First-principles data

Ga₄NbVP₂O₁₆ (space group I4̄) by HSE06 → volume 18.1 Å³ per atom
Sn2Se3Te (space group Pm), Ge substituting for Sn (next to 5 Se and 1 Te), 1 in 8 by HSE06+D3(BJ) (remark: doubtful: it includes the strain energy of another functional's geometry) → substitution energy 0.95 eV
cesium mercury iodide Cs₂Hg₃I₈ (space group P1), Se_I (site 4 of 5), site fraction 1/16 by PBEsol → lattice constant a 7.179 Å, lattice constant b 7.665 Å, lattice constant c 11.61 Å, mean distance from the doped site to its 2 nearest neighbours 2.570 Å, change in volume per atom -3.120 %
AgZn2BO4 (space group I-42m), (100) surface, 11.8 Å film by HSE06 → electron affinity 5.22 eV